Simulation summary

| crystal | space group | case | method | remark | result |
|---|---|---|---|---|---|
| Sc2Pd4ZnIn | R-3m | Sn substituting for In, 1 in 4 | HSEsol | - | D(E) averaged from about 0.4 eV below to about 0.4 eV above EF 0.382 states/eV per atom |
| trigonal NiAl | P-3m1, No. 164 | substitutional Ga on the Al site (Ga_{Al}) (next to 9 Al and 3 Ni), 1-in-27 replacement | GGA-PBEsol | - | D(E) averaged from about 0.4 eV below to about 0.4 eV above EF 1.060 states/eV per atom |
| cubic Laves phase ZrCr2 | - | substitutional Y on the Zr site (Y_{Zr}), 1-in-8 replacement | r²SCAN | doubtful: the average over energy may be far from the value at the Fermi level itself, and can even change the other way | D(E) averaged from about 0.4 eV below to about 0.4 eV above EF 0.892 states/eV per atom |
| tetragonal PtNiRu2 | P4mm, No. 99 | - | rVV10 | doubtful | D(E) averaged from about 0.4 eV below to about 0.4 eV above EF 1.174 states/eV per atom |
| Pd2In3 | P-3m1 | Sn substituting for Pd, 1 in 12 | HISS | doubtful | D(E) averaged from about 0.4 eV below to about 0.4 eV above EF 0.191 states/eV per atom |
| rhombohedral Co2Pd2Ni3 | R3m, No. 160 | - | GGA-PBEsol | - | D(E) averaged from about 0.4 eV below to about 0.4 eV above EF 1.314 states/eV per atom; electron spin polarization in an energy window around EF -61.07 %; highest spin moment of any atom 1.861 Bohr magnetons |
| cubic Ti4P3 | I-43d, No. 220 | - | OFR2 | - | D(E) averaged from about 0.4 eV below to about 0.4 eV above EF 0.697 states/eV per atom |
| Zr5Ga2Sb | Fmmm | neutral Ga-on-Sb antisite, 32-atom cell | HSE | - | D(E) averaged from about 0.4 eV below to about 0.4 eV above EF 0.874 states/eV per atom |